We ran r²SCAN+rVV10 on the reaction CH(CH3)2* → H* + C3H6(g) (β-hydride elimination; the group's β H atom goes to a surface Si atom that is two bonds from its site) at the two atoms of one dimer (Si-CH(CH3)2 and Si-H) on clean Si(001)-(2×1) apart from the reaction site (cell cross-section 2.36 nm² parallel to the surface) and found that its d(H–Si) at the TS (bond formed) is 1.55 Å, its R(C-H) in the transition-state geometry, bond broken is 2.02 Å, its R(Si-C) in the transition-state geometry, shorter of the two bonds broken is 2.11 Å, its TS bond length of the longer of the two Si–C bonds that are cleaved is 2.95 Å and its lower bound on the TS imaginary frequency is 467 cm^-1. We ran r²SCAN+rVV10 on the reaction BH* → B* + H* (decomposition of an adsorbed fragment; the group's H moves to a surface Si atom that is two bonds from its site) bridging the two atoms of one dimer (Si and Si) on Si0.5Ge0.5(001)-(2×1) at the Si in-plane lattice parameter (ε = −2.0%), otherwise clean (cell cross-section 2.36 nm² parallel to the surface) (remark: one random arrangement of the alloy) and found that its d(H–Si) at the TS (bond formed) is 1.63 Å, its R(B-H) in the transition-state geometry, bond broken is 1.97 Å and its lower bound on the TS imaginary frequency is 869 cm^-1. We ran r²SCAN+rVV10 on the reaction SiH2* → SiH* + H* (decomposition of an adsorbed fragment; the group's H moves to a surface Si atom that is two bonds from its site) bridging the two atoms of one dimer (Si and Si) on otherwise clean Si(001)-2×1 in which one P atom sits in the nearest like top site that has no bond to the site (cell cross-section 2.36 nm² parallel to the surface) and found that its d(H–Si) at the TS (bond formed) is 1.68 Å, its R(Si-H) in the transition-state geometry, bond broken is 1.97 Å and its lower bound on the TS imaginary frequency is 906 cm^-1. We ran r²SCAN+rVV10 on the reaction O-H* + Si2H6 → O-SiH3* + SiH4 on amorphous Al2O3 with 7.2 OH per 100 Å² of surface (cell footprint 1.11 nm²) (remark: one patch of a glass that a learned potential made; other bonds change too; the slab has a lower form) and found that its dTS(H–Si) of the bond formed in the reaction is 2.23 Å, its dTS(Si–O) of the bond formed in the reaction is 1.75 Å, its O–H separation at the saddle point for the bond that breaks is 1.02 Å, its transition-state distance of the cleaved Si-Si bond is 2.87 Å, its lower limit of the transition-state imaginary frequency is 206 cm^-1 and its zero-point vibrational energy (ZPVE) correction to the transition-state energy vs separated reactants is 0.02 eV. When the reaction PH2* → PH* + H* (decomposition of an adsorbed fragment; the group's H moves to a surface Si atom that is two bonds from its site) at two neighbouring top atoms (Si-PH2 and bare Si) on otherwise H-covered 4H-SiC(0001) (0.98 nm² cell) is calculated with r²SCAN+rVV10, the d(H–Si) at the TS (bond formed) is 1.80 Å, the R(P-H) in the transition-state geometry, bond broken is 1.75 Å and the lower bound on the TS imaginary frequency is 1118 cm^-1. We ran r²SCAN+rVV10 on the reaction O-H* + Si3H8 → O-SiH2(SiH3)* + SiH4 on methyl-functionalized amorphous SiO2 (model of SiOCH) with 2.8 Si-CH3/nm² and 1.4 OH/nm² (cell footprint 1.45 nm²) (remark: one patch of a glass that a learned potential made; the slab may have a lower form) and found that its dTS(H–Si) of the bond formed in the reaction is 2.11 Å, its dTS(Si–O) of the bond formed in the reaction is 1.83 Å, its O–H separation at the saddle point for the bond that breaks is 1.06 Å, its transition-state distance of the cleaved Si-Si bond is 2.73 Å and its lower limit of the transition-state imaginary frequency is 500 cm^-1.